Computed values

HSE06 on r²SCAN geometries predicts that an H atom (neighbours Ga at 1.64 Å (which has 3 O), Ga at 1.97 Å (3 O); nearest O at 2.78 and 2.81 Å) at an O vacancy holding one H (charge 0; as H on metal; the missing O was bonded to 3 Ga; nearest metals Ga at 1.8 Å, Ga at 1.8 Å, Ga at 2.0 Å, Ga at 3.5 Å and Zn at 3.5 Å) in a-In–Ga–Zn–O with cation ratio In:Ga:Zn = 1:3:2 (remark: a learned potential made the glass; it may ionize in a larger cell; this form is never the stable one in HSE06) has a N_s↑ − N_s↓ in the atom's PAW sphere of 0.020 electrons.
HSE06 predicts that Zn incorporated on the Te sublattice in alpha-tellurium dioxide (space group #92) (with the pure elements as reservoirs) (remark: not checked against measurements) has an E_form (E_F at midgap) of -0.56 eV, an equilibrium charge state for a mid-gap Fermi level of -2 e, a formation energy (charge 0, Fermi level at VBM) of 1.45 eV and a formation energy (charge -2, Fermi level at VBM) of 3.65 eV.
LDA gives antipolar orthorhombic (Pbca) HfO2 with Al on 6.25% of the cation sites, Si on 3.12% of the cation sites and compensating vacancies on 1.56% of the O sites (stress-free, one quasi-random Hf29Al2SiO63 cell) (remark: not checked against measurements) a smallest pseudocubic lattice constant of 4.945 angstrom, a median of the three pseudocubic lattice parameters of 4.986 angstrom and a pseudocubic long-axis length of 5.120 angstrom.
PBE0-D3(BJ)/SMD//B3LYP-D4 with 12 explicit outer waters gives the aqueous half-reaction [FeCl2(H2O)4]⁺ + e⁻ ⇌ [FeCl2(H2O)4] (remark: the method's mean absolute error on like measurements is 0.19 V) a standard reduction potential vs. SHE of 0.98 V.
HSE06 predicts that interstitial Si in hexagonal La2O3 (space group P-3m1) (remark: r2SCAN misplaces the host's 4f levels; a lower state may be missing; the host's gap may be too narrow; this method missed its lab check) has a (+4/+2) charge transition level above the VBM of 3.48 eV, a (+4/+2) charge transition level below the CBM of 1.80 eV, a (+2/0) charge transition level above the VBM of 4.17 eV and a (+2/0) charge transition level below the CBM of 1.10 eV.
r²SCAN+rVV10 gives the reaction Ru(tmm)(CO)3 → Ru(tmm)(CO)2* + CO (Ru(tmm)(CO)3 = tricarbonyl(trimethylenemethane)ruthenium) at a full inhibitor layer of butylamine (bound by BuNH2 → C4H11N*; 1.7 per nm²), less one molecule per cell, on NH₂/NH-terminated amorphous Si₃N₄ (4.3 NH₂/nm², 4.3 NH/nm²) (1.16 nm² cell) (remark: not checked against measurements; a lower path may exist; an unconfirmed saddle; its edge-sharing tetrahedra may be unusually reactive; one patch of a glass that a learned potential made; other bonds change too; the slab has a lower form; the top may be a constrained point on the way into the layer) a transition-state energy referenced to the reactants at infinite separation of 0.86 eV, an activation energy E_a referenced to the adsorbed state of 1.59 eV and an increase in TS energy caused by the inhibitor, relative to the uninhibited surface, each at its best site of -0.06 eV.
r²SCAN-D4/SMD//B3LYP-D4 gives the F⁻-assisted reaction Ge(SiH₃)(OH)₂-SiH₃ + H2O (aq, Ge-Si cleavage, SiGe cluster model) (3 further explicit waters, etchant at 1 mol/L, associative path) (remark: this method missed its lab check) a reactant-complex free energy at 25 °C, referenced to the free reactants of 9.3 kJ mol⁻¹, a Gibbs energy change at 25 °C on going from the separated reactants to transition state 1 (Ge-O formation accompanied by 3 H transfers) of 66.4 kJ mol⁻¹, a free-energy difference at 25 °C (first intermediate, an adduct, minus separated reactants) of 65.2 kJ mol⁻¹, a ΔG of TS2 vs. separated reactants (Ge–Si cleavage, 25 °C) of 125.1 kJ mol⁻¹, a Gibbs energy of the 2nd intermediate with respect to the infinitely separated reactants at 25 °C (bond ruptured, new group attached to the centre) of 119.1 kJ mol⁻¹ and a ΔG of the product complex vs. separated reactants (25 °C) of -12.6 kJ mol⁻¹.
r²SCAN+rVV10 gives Sr-site-substituted SrZrO₃ in the perovskite structure (4 Ca per 8 f.u.) (one quasi-random cell, stress-free, space group Pm, pseudocubic axes a ≤ b ≤ c) (remark: this method missed its lab check; the perovskite cell's tilts and polarity may come from its cation order; the cell is polar, so this may be a frozen ferroelectric's response) a soft-mode frequency along the a axis of 103 1/cm, a b-axis soft-mode frequency of 165 1/cm, a soft TO mode frequency for E ∥ c of 178 1/cm, a soft-mode fraction of the ionic dielectric constant along a of 0.12, a proportion of the ionic dielectric response along b arising from the soft phonon of 0.15 and a Δε_soft/ε_ion along c of 0.12.
HSE06 on r²SCAN geometries gives an O atom (bonded to 4 Zn; 3.93 Å from the defect) at interstitial H (charge +1; as a hydroxyl; nearest metals Zn at 2.5 Å, Zn at 2.5 Å, Zn at 2.6 Å, Zn at 2.7 Å and Zn at 2.8 Å) in non-crystalline In-Zn oxide of metal composition In:Zn = 1:5 (remark: such values missed their lab check; a learned potential made the glass; includes a lasting rearrangement of the glass) an electric quadrupole coupling constant C_Q of the O-17 nucleus of 2.58 MHz.
r2SCAN predicts that P42/nmc-phase Hf₀.₅Zr₀.₅O₂ whose cation sites are 3.12% Mg and whose O sites are 1.56% vacant, the vacancies compensating the dopant (stress-free, one quasi-random Zr16Hf15MgO63 cell) (remark: not checked against measurements; the cell is held, and may deform if free) has an ε_∞ (mean) of 4.84.
r²SCAN+rVV10 predicts that a rutile cell of 8 TiO₂ formula units with 2 Ti replaced with La and 1 O atom removed (lowest arrangement found, (110) film at -2% biaxial strain, space group P1) (remark: not checked against measurements; the rutile cell is probably only metastable; the rutile cell is partly reconstructed; for one orientation of the dopants) has an energy of the strained cell relative to the stress-free cell of 17.9 meV per formula unit and a mean in-plane stress (positive for tension) of -3.6 GPa.
ωB97M-V/SMD//B3LYP-D4 predicts that the fifth intermediate in the aqueous cleavage of the Si-N bond of Si(NH2)2(OH)-NHSiH3 (a cluster model of silicon nitride) by HF (3 further explicit waters, etchant at 1 mol/L, associative path; at this point: adduct) has a Si-N WBO (bond to leaving group) of 0.45, an IAO charge on the central Si atom of 1.81 e, an IAO partial charge of the leaving nitrogen atom of -0.96 e and a Si–F Wiberg index for the newly created bond of 0.47.
harmonic transition-state theory on RPBE//rev-vdW-DF2 predicts that dissociation of adsorbed cyclo[C(CH₂CH₃)(SiI)CHCHCHCH] into cyclo[C(CH₂CH₃)(Si)CHCHCHCH]* and I* on Ni/Si-terminated NiSi(111) (remark: the saddle has no imaginary mode on a rigid slab; the surface itself rearranges; the barrier may be too low, as DFT didn't follow the whole path) has a log10 k_fwd (s⁻¹) at 200 °C of 11.7, a log10 k_fwd (s⁻¹) at 300 °C of 12.0, a log10 k_fwd (s⁻¹) at 400 °C of 12.3 and a log₁₀(k_−1/s⁻¹), reverse step, per site with θ = 1 for each reacting adsorbate, T = 300 °C of 5.3.
r²SCAN+rVV10 gives the reaction N-H* + Hf(NMe2)4 → N-Hf(NMe2)3* + HNMe2 (first ligand exchange) on GaN(101̄0) passivated with NH₂ on Ga and H on N, one on each top-layer atom (0.99 nm² cell) (remark: this method missed its lab check on barriers) an E_a (relative to the adsorbed state) of 0.64 eV, an apparent barrier referenced to separated reactants of -0.56 eV, a reverse barrier from the adsorbed products of 0.55 eV and an overall energy barrier including desorption (largest rise from any state to a later one) of 0.64 eV.
PBEsol (partly with r²SCAN force constants) + T-matrix and Boltzmann transport predicts that C on Al's site in zinc-blende AlAs (space group F-43m) (charge -1, no free-carrier scattering, 1e20 defects/cm³) (remark: the same calculation in r2SCAN missed its lab check on dopants that give free carriers; the defect's scattering is probably a little low; from a small supercell, whose images affect the defect strongly) has a lattice thermal conductivity (T = 300 K, boundary mean free path Λ_b = 20 nm) of 6.77 W/m-K, a lattice thermal conductivity (T = 300 K, boundary mean free path Λ_b = 100 nm) of 14.7 W/m-K and a lattice thermal conductivity (T = 300 K, boundary mean free path Λ_b = 1000 nm) of 26.6 W/m-K.
optB88-vdW//r²SCAN+rVV10 gives the reaction Ge-H* + SiMe3(NMe2) → Ge-SiMe3* + HNMe2 (SiMe3(NMe2) = (dimethylamino)trimethylsilane) on Si0.5Ge0.5(100), with OH on each dimer's Si and H on its Ge, on alternate sides of the row (1.22 nm² cell) (remark: r2SCAN+rVV10 missed its lab check on barriers; one random arrangement of the alloy) an activation energy E_a referenced to the adsorbed state of 1.19 eV and a transition-state energy referenced to the reactants at infinite separation of 0.20 eV.
LAK on r²SCAN geometries predicts that an In atom (bonded to 6 O at 2.07 to 2.42 Å) in amorphous InGaZnO₄ generated with a cooling rate of 270 K/ps (defect-free, quenched sample 7) (remark: such values missed their lab check, which had only other elements; a learned potential made the glass) has a ¹¹⁵In quadrupole coupling C_Q (eQV_zz/h) of -259 MHz.
rev-vdW-DF2 gives atomic H adsorbed on bare C54-TiSi2(001) (coverage 0.64 per nm²) (remark: not checked against measurements; the thin slab distorts; the surface is metastable, as it has a lower form) an E_slab+ads − E_slab − E_ads,free of -2.65 eV and an E(adsorbate/surface) − E(surface) − ½E(H₂) of -0.22 eV.
ωB97M-V/C-PCM//B3LYP-D4 gives the aqueous cleavage of the Si-O bond of SiF3-OAs(OH)2 (a cluster model of arsenic-doped oxide) by HF with H3O⁺ (3 further explicit waters, etchant at 1 mol/L, its parts already together, associative path) (remark: this method missed its lab check) a ΔG(separated reactants → adduct IM3) at 25 °C of 18.4 kJ mol⁻¹, a ΔG(TS4) vs. separated reactants (Si–O cleavage, 25 °C) of 34.6 kJ mol⁻¹ and a ΔG of the product complex vs. separated reactants (25 °C) of 21.6 kJ mol⁻¹.
B2GP-PLYP-D3(BJ)//ωB97X-D3(BJ) gives ion-pair production in the gas phase (e + NbOF₂ → NbF₂⁺ + O⁻ + e) (remark: not checked against measurements) a reaction threshold energy from thermochemistry at 0 K of 14.09 eV.
LC-ωPBE-D3(BJ)/SMD//B3LYP-D4 with no outer waters predicts that the solution-phase binding step Cl⁻ + [CoCl₄(H₂O)₂]⁻ ⇄ [CoCl₅(H₂O)]²⁻ + H₂O (solvent: water) (remark: the same calculation in ωB97M-V/SMD missed its lab check; the method's mean absolute error on like measurements is 8.8 log units; a closed shell was kept, though an open one is lower; a structure keeps a stray imaginary mode; a species may have a lower form) has a log10 of the stability constant at 25 °C of -1.4.
RPBE//r²SCAN+rVV10 gives the reaction Ga* + 3 F* + 2 HI(g) → Ga vacancy + GaFI2(g) + 2 HF(g) at a top Ga atom (originally bonded to 5 F) on GaF3(01-12) at its fivefold site (2.01 nm² cell) (remark: r2SCAN+rVV10 missed its lab check on which materials etch) an energy of the overall reaction per atom removed of 1.09 eV.
scalar-relativistic Hartree-Fock gives an isolated neutral Sn–Xe atom pair (lowest electronic state found, relative to the separate atoms) (remark: not checked against measurements) an interatomic potential energy U(r) at r = 0.8 Å of 790.4 eV, an interatomic potential energy U(r) at r = 0.9 Å of 506.5 eV, an interatomic potential energy U(r) at r = 1 Å of 325.1 eV, an interatomic potential energy U(r) at r = 1.1 Å of 213.0 eV, an interatomic potential energy U(r) at r = 1.2 Å of 143.4 eV and an interatomic potential energy U(r) at r = 1.3 Å of 99.12 eV.
harmonic transition-state theory on r²SCAN+rVV10//rev-vdW-DF2 gives the decomposition RhCl(CO)* → Rh(CO)* + Cl* over MnP-structured RhSi (011), Si termination, axes b < a < c (remark: the same calculation in rev-vdW-DF2 missed its lab check on barriers) a log10 k_fwd (s⁻¹) at 200 °C of 8.2, a log10 k_fwd (s⁻¹) at 300 °C of 9.0, a log10 k_fwd (s⁻¹) at 400 °C of 9.6 and a log₁₀(k_−1/s⁻¹), reverse step, per site with θ = 1 for each reacting adsorbate, T = 300 °C of 7.1.
LDA predicts that indium- and tungsten-doped TiO₂ anatase (2 In and 1 W in place of titanium in 8 formula units) (lowest arrangement found, stress-free, space group P1, the ideal anatase cell's axes a ≤ b) (remark: the same calculation in PBEsol on the r2SCAN+rVV10 structure missed its lab check) has an a-axis high-frequency permittivity ε_∞ of 5.95, a high-frequency dielectric constant along b of 5.72 and an ε^∞_cc of 5.50.
B2GP-PLYP-D3(BJ)//ωB97X-D3(BJ) gives the gas-phase dissociative electron attachment e⁻ + InMe(OSiH3) → In(OSiH3)⁻ + CH3 (remark: not checked against measurements) a reaction threshold energy from thermochemistry at 0 K of 0.16 eV.
r²SCAN+rVV10 predicts that wurtzite Al0.75Sc0.25N with Ga on 8.33% of the cation sites ((0001) film at -3% biaxial strain, one quasi-random Al32Sc12Ga4N48 cell) (remark: this method missed its lab check) has an in-plane optical dielectric constant (perpendicular to c) of 4.86 and an ion-clamped dielectric constant parallel to c of 5.06.
r²SCAN+rVV10 predicts that an inhibitor layer of butylphosphonic acid (bound by BuPO3H2 → BuPO3H2*) on TiN(111) capped by 1 ML O in the next-layer N positions, with one in three O bearing H (1.62 nm² cell) (remark: this method missed its lab check on layers' densities and losses) has a saturation coverage θ_sat (filled until no sites remain or further molecules gain over 0.5 eV less than the first) of 4.9 molecules per nm².
HSE06 on r²SCAN geometries predicts that a Zn atom (neighbours O at 1.91, 1.94 and 2.05 Å; nearest metal Zn at 2.74 Å; 3.91 Å from the defect) at interstitial H (charge +1; as a hydroxyl; nearest metals Zn at 2.3 Å, Zn at 2.4 Å, Zn at 2.5 Å, Zn at 2.6 Å and Zn at 2.7 Å) in non-crystalline In-Zn oxide of metal composition In:Zn = 1:3 (remark: such values missed their lab check; a learned potential made the glass) has a ⁶⁷Zn quadrupolar coupling constant C_Q of 40.2 MHz and an asymmetry parameter of the nuclear quadrupole interaction of 0.74.
r²SCAN-D4/SMD//B3LYP-D4 gives the aqueous cleavage of the Si-C bond of Si(OH)3-CH=CH2 (a cluster model of a low-k film, as made or after a plasma) by HF (3 further explicit waters, etchant at 1 mol/L, associative path) (remark: this method missed its lab check) a reactant-complex free energy at 25 °C, referenced to the free reactants of 11.6 kJ mol⁻¹, a ΔG‡(TS1) vs. separated reactants (Si–F formation + H transfer, 25 °C) of 55.1 kJ mol⁻¹, a ΔG of the adduct intermediate with respect to the separate reactants at 25 °C of 48.7 kJ mol⁻¹, a relative free energy of TS2 at 25 °C (Si-C cleavage and H transfer, separated reactants taken as zero) of 111.8 kJ mol⁻¹ and a ΔG of the product complex vs. separated reactants (25 °C) of -99.8 kJ mol⁻¹.
rev-vdW-DF2//r²SCAN+rVV10 predicts that MgCp2 adsorbed on a free monolayer of MoS2, with one top S in 16 missing (coverage 0.72 per nm², intact) (remark: not checked against measurements) has an E_slab+ads − E_slab − E_ads,free of -0.52 eV.
harmonic transition-state theory on optB88-vdW//rev-vdW-DF2 predicts that the reaction CH3CH2C* → CH3CHC* + H* on Ru(10-11) (remark: the same calculation in rev-vdW-DF2 missed its lab check on barriers) has a log10 k_fwd (s⁻¹) at 200 °C of 7.8, a log10 k_fwd (s⁻¹) at 300 °C of 8.7, a log10 k_fwd (s⁻¹) at 400 °C of 9.3 and a log₁₀(k_−1/s⁻¹), reverse step, per site with θ = 1 for each reacting adsorbate, T = 300 °C of 8.2.